crystal	symmetry	case	functional	result
Ac2SiCl2	P-3m1	-	rev-vdW-DF2	density 5.905 g/cm³; mean distance to the nearest neighbour 3.083 Å; lattice constant a 4.680 Å; lattice constant c 8.199 Å; mean distance from the Cl site to its 3 nearest neighbours 3.055 Å
monoclinic LiCe$_{2}$RuO$_{6}$	C2/m	-	PBEsol	density 7.112 g/cm³; mean distance to the nearest neighbour 2.026 Å; lattice constant a 9.509 Å; lattice constant b 5.294 Å; lattice constant c 5.487 Å; β of the conventional cell 125.1 °
ZnHg2SSe2	P3m1	-	r2SCAN	density 8.561 g/cm³; mean distance to the nearest neighbour 2.727 Å; lattice constant a 3.886 Å; lattice constant c 9.736 Å; mean distance from the Zn site to its 6 nearest neighbours 2.644 Å
hexagonal SrLa$_{2}$Zn$_{3}$Ag$_{3}$	P$\bar{6}$2m	-	r2SCAN	density 6.642 g/cm³; mean distance to the nearest neighbour 2.880 Å; lattice constant a 8.008 Å; lattice constant c 3.985 Å; mean distance from the Zn site to its 3 nearest neighbours 2.669 Å
monoclinic Ga$_{2}$Si$_{2}$O$_{7}$	C2/m	-	PBEsol	density 4.459 g/cm³; mean distance to the nearest neighbour 1.689 Å; lattice constant a 6.145 Å; lattice constant b 8.181 Å; lattice constant c 4.684 Å; β of the conventional cell 103.4 °
A15 V$_{3}$Co	-	ε_[001] = -3%, uniaxial	r2SCAN	density 7.271 g/cm³; mean distance to the nearest neighbour 2.350 Å; shortest distance from V to its first shell of neighbours 2.238 Å; longest distance from V to its first shell of neighbours 2.830 Å; mean transverse strain 0.705 %
PbSnSe2	P-1	-	r2SCAN+rVV10	density 7.250 g/cm³; mean distance to the nearest neighbour 2.771 Å; lattice constant a 7.623 Å; lattice constant b 7.721 Å; lattice constant c 8.622 Å; mean distance from the Se site to its 5 nearest neighbours 3.002 Å
tetragonal Sn$_{2}$PbBi$_{2}$	I4/mmm	-	r2SCAN	density 9.018 g/cm³; mean distance to the nearest neighbour 3.222 Å; lattice constant a 4.345 Å; lattice constant c 16.83 Å; mean distance from the Pb site to its 8 nearest neighbours 3.474 Å
CoNi2Al3	P4/mmm	-	r2SCAN	density 6.158 g/cm³; mean distance to the nearest neighbour 2.464 Å; lattice constant a 2.820 Å; lattice constant c 8.725 Å; mean distance from the Al site to its first shell of neighbours 2.546 Å
orthorhombic Mn$_{4}$Co$_{3}$Al	Immm	-	PBEsol	density 8.092 g/cm³; mean distance to the nearest neighbour 2.378 Å; lattice constant a 3.934 Å; lattice constant b 3.946 Å; lattice constant c 11.20 Å; mean distance from the Co site to its 14 nearest neighbours 2.579 Å
monoclinic Ga$_{2}$STe$_{2}$	C2/m	-	r2SCAN+D3(BJ)	density 4.697 g/cm³; mean distance to the nearest neighbour 2.388 Å; lattice constant a 15.15 Å; lattice constant b 4.057 Å; lattice constant c 11.16 Å; β of the conventional cell 118.4 °
tetragonal Co$_{4}$IrAl$_{5}$	P4/mmm	-	r2SCAN	density 7.930 g/cm³; mean distance to the nearest neighbour 2.471 Å; lattice constant a 2.883 Å; lattice constant c 14.18 Å; mean distance from the Ir site to its 12 nearest neighbours 2.672 Å
hexagonal HfPd$_{6}$Ge$_{6}$	P6/mmm	-	r2SCAN	density 9.844 g/cm³; mean distance to the nearest neighbour 2.566 Å; lattice constant a 5.532 Å; lattice constant c 7.975 Å; mean distance from the Pd site to its 10 nearest neighbours 2.699 Å
rhombohedral YGaO$_{3}$	R3c	-	r2SCAN	density 6.095 g/cm³; mean distance to the nearest neighbour 2.007 Å; lattice constant a 5.411 Å; lattice constant c 13.32 Å; mean distance from the Y site to its 6 nearest neighbours 2.326 Å
orthorhombic Ti$_{3}$Rh$_{2}$NiGa$_{2}$Al	Amm2	-	r2SCAN	density 7.296 g/cm³; mean distance to the nearest neighbour 2.536 Å; lattice constant a 3.024 Å; lattice constant b 12.28 Å; lattice constant c 7.040 Å; mean distance from the Rh site to its 11 nearest neighbours 2.715 Å
triclinic Ag$_{2}$ZnBr$_{2}$I$_{2}$	P1	-	HSE06	density 4.793 g/cm³; mean distance to the nearest neighbour 2.586 Å; lattice constant a 6.107 Å; lattice constant b 6.226 Å; lattice constant c 7.583 Å; mean distance from the Zn site to its 4 nearest neighbours 2.538 Å